Computed values

We ran PET-OMAD-S (machine-learned potential) on Ag₂MgTe₂ (P-3m1) and found that its shear modulus (Hill average) is 19.73 GPa, its Young's modulus (Hill average) is 52.79 GPa, its elastic constant C11 is 74.75 GPa, its elastic constant C12 is 46.74 GPa, its elastic constant C13 is 39.13 GPa and its elastic constant C33 is 88.43 GPa.

We ran MACE-MPA-0 (machine-learned potential) on PdTiZn₂ (Pmmn) and found that its shear modulus (Hill average) is 54.20 GPa, its Young's modulus (Hill average) is 141.8 GPa, its Poisson's ratio (Hill average) is 0.308, its longitudinal speed of sound in a polycrystal is 4.952 km/s, its transverse speed of sound in a polycrystal is 2.610 km/s and its elastic Debye temperature is 353.3 K.

When Ba4SiGeO4Se4 (Pm) is calculated with MACE-MPA-0 (machine-learned potential), the shear modulus (Hill average) is 17.59 GPa, the Young's modulus (Hill average) is 45.27 GPa, the Poisson's ratio (Hill average) is 0.287, the longitudinal speed of sound in a polycrystal is 3.426 km/s, the transverse speed of sound in a polycrystal is 1.873 km/s and the elastic Debye temperature is 214.5 K.

We ran MACE-MPA-0 (machine-learned potential) on Mg3Y2Sc (P4/mmm) and found that its shear modulus (Hill average) is 26.83 GPa, its Young's modulus (Hill average) is 66.72 GPa, its elastic constant C11 is 60.37 GPa, its elastic constant C12 is 34.82 GPa, its elastic constant C13 is 34.78 GPa and its elastic constant C33 is 60.57 GPa.

When InGa3P2Sb2 (Amm2) is calculated with GGA-PBEsol, the shear modulus (Hill average) is 33.15 GPa, the Young's modulus (Hill average) is 84.06 GPa, the Poisson's ratio (Hill average) is 0.268, the Vickers hardness (empirical estimate) is 5.006 GPa, the longitudinal speed of sound in a polycrystal is 4.515 km/s and the transverse speed of sound in a polycrystal is 2.543 km/s.

When B₄MgSc (Pmmm) (1 + 1 superlattice) is calculated with PET-MAD-S 1.6 (machine-learned potential), the shear modulus (Hill average) is 136.0 GPa, the Young's modulus (Hill average) is 309.6 GPa, the Poisson's ratio (Hill average) is 0.138, the longitudinal speed of sound in a polycrystal is 10.06 km/s, the transverse speed of sound in a polycrystal is 6.516 km/s and the elastic Debye temperature is 997.2 K.

When Mo3Bi (Pm-3n) is calculated with GGA-PBEsol, the shear modulus (Hill average) is 77.59 GPa, the Young's modulus (Hill average) is 207.8 GPa, the elastic constant C11 is 344.1 GPa, the elastic constant C12 is 151.2 GPa, the elastic constant C44 is 67.07 GPa and the Poisson's ratio (Hill average) is 0.339.

When AlGeSrZn₂ (I4mm) is calculated with PET-OMAD-S (machine-learned potential), the shear modulus (Hill average) is 38.44 GPa, the Young's modulus (Hill average) is 94.46 GPa, the elastic constant C11 is 104.6 GPa, the elastic constant C12 is 24.64 GPa, the elastic constant C13 is 38.43 GPa and the elastic constant C33 is 112.6 GPa.

When SrScInSnO6 (R3) is calculated with GGA-PBEsol, the shear modulus (Hill average) is 61.02 GPa, the Young's modulus (Hill average) is 160.4 GPa, the elastic constant C11 is 251.6 GPa, the elastic constant C12 is 119.9 GPa and the elastic constant C13 is 91.91 GPa.

We ran GGA-PBEsol on MoSi₂Ti (Pmn2₁) and found that its shear modulus (Hill average) is 102.8 GPa, its Young's modulus (Hill average) is 260.2 GPa, its Poisson's ratio (Hill average) is 0.265, its longitudinal speed of sound in a polycrystal is 7.421 km/s, its transverse speed of sound in a polycrystal is 4.195 km/s and its elastic Debye temperature is 573.5 K.

We ran PET-OMAD-S (machine-learned potential) on hexagonal close-packed Pb (started as hcp) and found that its shear modulus (Hill average) is 7.54 GPa, its Young's modulus (Hill average) is 21.26 GPa, its energy relative to the fcc structure is 6.79 meV/atom, its Poisson's ratio (Hill average) is 0.410, its longitudinal speed of sound in a polycrystal is 2.080 km/s and its transverse speed of sound in a polycrystal is 0.811 km/s. As measured, Pb (Fm-3m) has a shear modulus of 5.4 GPa (approximate), a longitudinal speed of sound of 2.2 km/s (approximate) and a transverse speed of sound of 0.69 km/s (298 K). As measured, Pb (fcc, Fm-3m) has a Young's modulus of 16 GPa (298 K) and a Poisson's ratio of 0.44 (298 K).

When AlLiPdZr (F-43m) is calculated with PET-OMAD-S (machine-learned potential), the shear modulus (Hill average) is 52.82 GPa, the Young's modulus (Hill average) is 137.2 GPa, the elastic constant C11 is 155.5 GPa, the elastic constant C12 is 92.28 GPa, the elastic constant C44 is 74.52 GPa and the Poisson's ratio (Hill average) is 0.298.